Simulation summary

| Formula | Case | Functional | r(N-Zn) at the TS, bond formed [Å] | r(Si-F) at the TS, bond formed [Å] | r(Si-N) at the TS, bond broken [Å] | Lower bound on the magnitude of the transition-state imaginary frequency [cm^-1] |
|---|---|---|---|---|---|---|
| (110)-oriented ZnF2 surface | ligand transfer F* + Si(CH3)3(NMe2) → NMe2* + SiF(CH3)3, which hands NMe2 to a top Zn atom (originally bonded to 5 F), 1.65 nm² surface cell | r²SCAN+rVV10 | 1.99 | 1.77 | 2.35 | 69 |